Calculated properties

We ran GGA-PBEsol on manganese incorporated on the titanium sublattice (MnTi) (site 2 of 2) in D024 Pd₃Ti (P6₃/mmc) (site fraction 1/12) and found that its substitution energy is 1.38 eV.
When a (110) surface slab of CoPdTiZr (ca. 8 Å thick, in the ordered crystal's own setting, outermost Co sites occupied by Fe) is calculated with r²SCAN, the workfunction is 3.88 eV.